According to r2SCAN+U, MnIn2HfO6 in R3 has a net magnetic moment of 0.00 μB/atom.
At the r2SCAN level, Rb2(O2)F2 in P21/c shows a net magnetic moment of 0.17 μB/atom.
At the r2SCAN level, Zr3Ti3Ga2Si in P-62m shows a net magnetic moment of 0.00 μB/atom.
At the r2SCAN level, Ba3AgSb2O9 in P-3m1 shows a net magnetic moment of 0.00 μB/atom.
According to r2SCAN, YFe2B6 in Immm has a net magnetic moment of 0.00 μB/atom.
According to r2SCAN+U, BaNi2Sn2O7 in I4/mmm has a net magnetic moment of 0.00 μB/atom.
According to r2SCAN, CoInSn in F-43m has a net magnetic moment of 0.00 μB/atom.
According to r2SCAN+rVV10, C12H14AgF6N6P in C2/c has a net magnetic moment of 0.00 μB/atom.
At the r2SCAN+U+rVV10 level, KNiScCl6 in P312 shows a net magnetic moment of 0.22 μB/atom.
At the r2SCAN level, Nb5CrRu4 in P4/mmm shows a net magnetic moment of 0.05 μB/atom.
At the r2SCAN level, Ti2Sn in Cmcm shows a net magnetic moment of 0.02 μB/atom.
At the r2SCAN level, Y6ZnAl in I4/mmm shows a net magnetic moment of 0.00 μB/atom.
At the r2SCAN+rVV10 level, CsCrP2Se5S2 in C2 shows a net magnetic moment of 0.00 μB/atom.
At the r2SCAN+U level, lithium hexafluorotitanate(III) in C2/c shows a net magnetic moment of 0.10 μB/atom.
At the r2SCAN level, VFeIrPt in Pmmm shows a net magnetic moment of 0.43 μB/atom.
At the r2SCAN level, CaMg2TcN4 in Pmn21 shows a net magnetic moment of 0.00 μB/atom.
According to r2SCAN, Gd2Ni12As7 in P-6 has a net magnetic moment of 0.01 μB/atom.
According to r2SCAN+rVV10, NaLiPaBr6 in P-31c has a net magnetic moment of 0.11 μB/atom.
According to r2SCAN+rVV10, K2YPaS4 in P2/m has a net magnetic moment of 0.00 μB/atom.
According to r2SCAN+rVV10, K3Pu2HfSe6 in C2/m has a net magnetic moment of 0.92 μB/atom.
According to r2SCAN, Cu6TiNbSe8 in P-42m has a net magnetic moment of 0.03 μB/atom.
At the r2SCAN+U+rVV10 level, Rb2MnGeCl6 in Fm-3m shows a net magnetic moment of 0.00 μB/atom.
At the r2SCAN level, EuYPb6 in P4/mmm shows a net magnetic moment of 0.00 μB/atom.
At the r2SCAN+U+rVV10 level, MnF6 in P-1 shows a net magnetic moment of 0.14 μB/atom.
According to r2SCAN, MgRuPtSn in Pmmm has a net magnetic moment of 0.03 μB/atom.
According to r2SCAN, TaCo2B in P21/c has a net magnetic moment of 0.00 μB/atom.
According to r2SCAN, ordered ScIn0.8Ga0.2 in P4/mmm has a net magnetic moment of 0.00 μB/atom.
According to r2SCAN, Ba3MgZn3 in Cmcm has a net magnetic moment of 0.05 μB/atom.
According to r2SCAN, AgAlCr4S8 in F-43m has a net magnetic moment of 0.00 μB/atom.
According to r2SCAN, FrLiAmO3 in Cmcm has a net magnetic moment of 0.83 μB/atom.
According to r2SCAN, FeBe12 in I4/mmm has a net magnetic moment of 0.00 μB/atom.
According to r2SCAN, Cr5MnCo6 in Cmmm has a net magnetic moment of 1.60 μB/atom.